{"formula": "AlRh", "sg": "Pm-3m, #221", "case": "randomly distributed H interstitials, c = 2.8/100 per lattice site", "xc": "GGA-PBEsol", "shortest distance from H to the nearest H [Å]": 2.12, "shortest distance from H to the nearest Al [Å]": 2.12, "shortest distance from H to the nearest Rh [Å]": 1.64, "shortest distance from Al to the nearest Al [Å]": 2.91, "shortest distance from Al to the nearest Rh [Å]": 2.45, "shortest distance from Rh to the nearest Rh [Å]": 2.84}
{"formula": "TaN", "sg": "Fm-3m, #225", "case": "hydrogen atoms randomly occupying nitrogen lattice sites, concentration 24% on the nitrogen sublattice, 12.0 per 100 sites overall", "xc": "GGA-PBEsol", "remark": "the perfect host distorts too", "shortest distance from H to the nearest H [Å]": 2.89, "shortest distance from H to the nearest N [Å]": 2.96, "shortest distance from H to the nearest Ta [Å]": 1.99, "shortest distance from N to the nearest N [Å]": 2.80, "shortest distance from N to the nearest Ta [Å]": 2.09, "shortest distance from Ta to the nearest Ta [Å]": 2.75}